Ba2ZnTeO6 [#225] by r2SCAN (remark: without LO-TO splitting) -> highest-frequency Γ mode without LO–TO splitting 704 cm-1
cesium osmiamate [#62] by r2SCAN -> net spin moment 0.00 μB/atom
lutetia [#62] by r2SCAN -> net spin moment 0.00 μB/atom
Ga3GeAs4 [#121] by r²SCAN+rVV10 -> average volume per atom 23.3 Å3/atom